DFT results

Task: estimate the HSE06 result for L21 Cu2MnSb.
Answer: E_form 0.05 eV per atom

Task: estimate the GGA-PBEsol result for monoclinic Ca3Nb2O8 (space group C2/m, monoclinic).
Answer: E_form -2.93 eV per atom

Task: estimate the PET-OMat-S (machine-learned potential) result for orthorhombic CuVZr (space group Imma, orthorhombic).
Answer: E_form -0.01 eV per atom

Task: estimate the r²SCAN result for InAl3AsSb3 (space group P3m1).
Answer: E_form -0.29 eV per atom

Q: What does WC give for tetragonal AlCuNbRh (space group P4mm, tetragonal) (remark: doubtful: it includes the strain energy of another functional's geometry)?
A: The E_form is -0.43 eV per atom.

Task: estimate the GGA-PBEsol result for orthorhombic C4V3 (space group Immm, orthorhombic) (remark: doubtful: the cell's symmetry or starting geometry may have kept it from a lower structure).
Answer: E_form 0.30 eV per atom

Task: estimate the GGA-PBEsol result for CGe2Pb4Si (space group I-42m).
Answer: E_form 0.68 eV per atom

Q: What does optB86b-vdW give for trigonal PtY3Zn2 (space group P-3m1, trigonal)?
A: The E_form is -0.69 eV per atom.